Simulation summary

We ran HSE06 on r²SCAN+rVV10 geometries on perovskite BaTiO3 with 1 La for Ba and 1 Sc for Ti in 8 formula units (one quasi-random cell, stress-free) (remark: not checked against measurements) and found that its energy relative to 0.875 perovskite BaTiO3 + 0.125 perovskite LaScO3 is -12.9 meV per formula unit.